Calculated properties

InAuSiTe4 in I-4, no. 82, temperature: 900, bands: hse06, carriers: electrons, doping: 19 by r²SCAN's bands fitted to HSE06's (with spin-orbit coupling) → SOC-included HSE06 gap of the input bands 1.31 eV
AlSrBaSbO6 in F-43m, no. 216 by r2SCAN meta-GGA → calculated density 6.39 g/cc, cohesive energy 5.44 eV/atom
half-Heusler CuMgSb by r²SCAN+rVV10 → K_0 78 GPa
CsIO3 in I4cm, no. 108, temperature: 300 by r2SCAN meta-GGA → lattice thermal conductivity along the most conductive direction at 300 K (BTE, r2SCAN) 0.83 W/(m K), direction-averaged phonon thermal conductivity of the isotopically pure crystal at 300 K from the Boltzmann transport equation with r2SCAN 0.82 W/(m K), four-phonon scattering fraction for heat-carrying modes at 300 K from the Boltzmann transport equation with r2SCAN 13.5 %, phonon mean free path at 50% cumulative lattice thermal conductivity at 300 K (BTE, r2SCAN) 9.2 nm, lattice thermal conductivity κ_a at 300 K from r2SCAN BTE calculations 0.81 W/(m K), κ_L along b at 300 K (r2SCAN, phonon BTE) 0.81 W/(m K)
MoLu2O6 in P2/c, no. 13 by r²SCAN, quasi-harmonic to first order → α_V/3 at 300 K (r2SCAN) 7.7 10⁻⁶/K, mean α_L (r²SCAN, 300–1000 K) 8.9 10⁻⁶/K, mode-averaged Grüneisen parameter at 300 K calculated with the r²SCAN functional 1.47, (∂P/∂T)_V at 300 K (r2SCAN) 3.89 MPa/K
MgCa2Te3 in R-3m, no. 166 by r²SCAN+rVV10 → shear modulus of elasticity 27 GPa, Young's modulus E 67 GPa
Al2Ga3NdLa2O12 in I4_1/acd, no. 142 by HSE06 hybrid DFT (remark: 4f levels left out) → calculated E_g^dir 5.09 eV, calculated electronic band gap E_g with SOC included 5.08 eV
witherite (BaCO3) in Pnma by r2SCAN meta-GGA → calculated density 4.30 g/cc, cohesive energy 6.09 eV/atom [lab value: density = 4.3 g/cm³ (witherite)]
BeSiN2 in P-4m2, carriers: holes, per-atom: 0.1 by DFT (PBEsol) → superconducting T_c at 0.1 holes/atom 22.4 K, anisotropic T_c at a doping of 0.1 holes per atom 24.9 K, electron-phonon coupling constant λ at a doping of 0.1 holes per atom 0.74, logarithmically averaged phonon frequency ω_ln for hole doping of 0.1 per atom 50.7 meV
ZrHfScN3 in P3m1, no. 156 by r2SCAN meta-GGA → calculated density 8.46 g/cc, energy relative to competing phases 22 meV per atom, cohesive energy 7.12 eV/atom, D(E_F) 0.25 per eV per atom
PdCdO3 in R-3, no. 148 by r²SCAN+rVV10 → shear modulus of elasticity 46 GPa, Young's modulus E 125 GPa
Li8O7 in P-6m2, no. 187 by r2SCAN meta-GGA → ΔH_f -1.6 eV/atom